At the HSE06 level, the complex formed by a Mo monovacancy and P incorporated on the S sublattice in molybdenite (molybdenum disulphide) [P63/mmc, no. 194] (remark: P_S–v_Mo(0) can rearrange into a lower defect; P_S–v_Mo can rearrange into a lower defect) shows a binding energy (positive if they attract) (Fermi level at the valence band's top) of 1.73 eV and a binding energy (positive if they attract) (between neutral defects) of 1.73 eV.
According to r2SCAN+U, a random alloy of Sr2V0.75Mn0.25O4 [I4/mmm] has a mixing energy of -4.5 meV/atom, an interaction parameter of -0.168 eV per shared site, a net spin moment of 0.00 μB/atom, a density of 5.18 g/cm³ and a volume above Vegard's law of 0.9 %.
At the r2SCAN+rVV10 level, the (101) facet of Rb2WS4 (rubidium tetrathiotungstate) [Pnma, no. 62] (outermost layer Rb, subsurface 2 S and S, from the bulk band edges) shows an electron affinity of 3.01 eV.
According to r2SCAN, the (100) facet of zirconium palladium antimonide ZrPdSb [Pnma, no. 62] (outermost layer Zr, subsurface Pd) has an outer atoms move out from slab middle (Zr) of -0.51 Å.